Crystal, Space group, System, observed, Functional, Remark, Result
ordered GaAs0.5Sb0.5, P2_1, -, -, r2SCAN, -, a-axis lattice constant 4.045 Å; b-axis length 7.494 Å; c-axis lattice parameter 5.843 Å; mass density 6.636 g cm⁻³; average nearest-neighbor distance 2.658 Å; angle β between the conventional lattice vectors a and c 108.3 deg
KMoPO5Cl(100), P4/nmm, d_slab = 12.9 Å, -, PBEsol, -, surface energy per unit area 0.37 J/m²
Ba4Ga3Ge (barium gallium germanide), Pmm2, "neutral vacant Ge site (Va_Ge), periodic cell with 32 atoms", -, SOGGA11, -, density of states N(E) averaged over approximately E_F ± 0.4 eV 0.874 states/eV per atom
CsB2TaO6, Pmn2_1, "Re substitutional on Ta (Re_Ta), substitution level 1/4", -, PBEsol0, "doubtful: the run may have ended in a false, metastable or unconverged electronic or spin state", computed maximum bandgap in the neighbourhood of the Fermi energy 1.793 eV; computed electronic gap between occupied and empty levels 0.000 eV
NiSn2 intermetallic, Pnma, -, -, PET-OMat-S (machine-learned potential), -, minimum optical phonon frequency ω_min at the Γ point (imaginary modes negative) 16.46 cm-1
Y3Sb (yttrium antimonide), P1, "neutral H in an interstitial position (H_i), periodic cell with 32 atoms", -, HSE06, -, density of states N(E) averaged over approximately E_F ± 0.4 eV 0.906 states/eV per atom
Ti6Ta2Mo intermetallic, P-3, "(11-20) surface, d_slab = 15.7 Å", -, HSE06, -, computed electronic band gap 0.00 eV
HfZr2PtTe8 (hafnium zirconium platinum telluride), P3m1, -, -, rVV10, -, density of states N(E) averaged over approximately E_F ± 0.4 eV 0.302 states/eV per atom
Ti3MoSi4 (titanium molybdenum silicide), Pmmm, "Re substitutional on Mo (Re_Mo), substitution level 1/4", -, r2SCAN, -, substitution energy E_sub 0.51 eV
michenerite (PdBiTe), -, -, "band gap = 0 eV (cobaltite type, a metal, no gap)", PBEsol, -, computed electronic band gap 0.00 eV
La4Fe4Si3Ge5, Cm, -, -, HSE06, doubtful: it includes the strain energy of another functional's geometry, mixing enthalpy with respect to P21/m LaFeSi2 and P21/m LaFeGe2 -11.24 meV atom⁻¹
MgGeSn2O6, R3, -, -, r2SCAN, -, computed maximum bandgap in the neighbourhood of the Fermi energy 2.339 eV; computed electronic gap between occupied and empty levels 2.339 eV
Zr5Ti3Pd2Au2 intermetallic, Imm2, -, -, r2SCAN, -, mass density 8.729 g cm⁻³; average nearest-neighbor distance 2.865 Å; a-axis lattice constant 4.533 Å; b-axis length 4.550 Å; c-axis lattice parameter 22.26 Å; average bond length from Zr to its 13 closest atoms 3.084 Å
Sc2PdZn6 intermetallic, C2/m, "(110) surface, d_slab = 9.5 Å", -, PBEsol, -, density of states N(E) averaged over approximately E_F ± 0.2 eV 0.581 states/eV per atom
ScAgAs2 (scandium silver arsenide), P4/nmm, -, -, LDA, -, density of states N(E) averaged over approximately E_F ± 0.2 eV 0.314 states/eV per atom
Mg2Cd2Hg4Te3Se5, I4mm, -, -, mBEEF, doubtful: it includes the strain energy of another functional's geometry, mixing enthalpy with respect to P4mm MgCdHg2Te4 and P4mm MgCdHg2Se4 49.14 meV atom⁻¹